Calculated properties

hexagonal S₃SeW₂ (space group P6̄m2, #187) (ordered, space group P6̄m2, 15% unlike pairs) was studied in rev-vdW-DF2 (remark: doubtful: it includes the strain energy of another functional's geometry), where its E_form equals -0.91 eV per atom.
tetragonal CrCuKN₂ (space group P4̄m2, #115) was studied in PBE (remark: doubtful: it includes the strain energy of another functional's geometry), where its E_form equals -0.05 eV per atom.
Measurements on GaAs (F-43m) find a formation enthalpy of -17 kcal/mol (298 K). cubic gallium arsenide was studied in LDA, where its E_form equals -0.32 eV per atom.
hexagonal C₂CdSnTi₄ (space group P6̄m2, #187) was studied in SevenNet-l3i5 (machine-learned potential), where its E_form equals -0.70 eV per atom.
tetragonal AgInO (space group P4̄2m, #111) was studied in LDA (remark: doubtful: it includes the strain energy of another functional's geometry), where its E_form equals -0.33 eV per atom.
rhombohedral Cu₅S₄Se (space group R3m, #160) was studied in PET-OMat-S (machine-learned potential), where its E_form equals -0.17 eV per atom.
trigonal Cd₄S₃Se₃Zn₂ (space group P3̄m1, #164) was studied in PBE, where its E_form equals -0.44 eV per atom.
Within PET-OMat-S (machine-learned potential), monoclinic Bi₂GaHgZn (space group P2/m, #10) is found to have an E_form of 0.18 eV per atom.
Within PET-OMAD-S (machine-learned potential), hexagonal BaIr₆Si₄Ti (space group P6/mmm, #191) is found to have an E_form of -0.55 eV per atom.
PdAuSn8 (space group C222) was studied in PBE, where its E_form equals -0.12 eV per atom.
monoclinic AgSb₃Sn (space group Cm, #8) was studied in PBEsol, where its E_form equals 0.13 eV per atom.
Within optB88-vdW, Pt4Ni2Ge3 (space group Amm2) (remark: doubtful: it includes the strain energy of another functional's geometry) is found to have an E_form of -0.32 eV per atom.
monoclinic GeN₄Si₂ (space group P2₁/m, #11) was studied in PBE (remark: doubtful: it includes the strain energy of another functional's geometry), where its E_form equals -0.75 eV per atom.
Within MACE-MPA-0 (machine-learned potential), rhombohedral BiRbSe₂ (space group R3̄m, #166) is found to have an E_form of -0.80 eV per atom.
Pb2SSe (space group P4/nmm) (started as Pmn21) was studied in MACE-MPA-0 (machine-learned potential) (remark: doubtful: it includes the strain energy of another functional's geometry), where its E_form equals -0.55 eV per atom.
Within r2SCAN, monoclinic Ge₃Ni₂Pt₂Si (space group Pm, #6) is found to have an E_form of -0.42 eV per atom.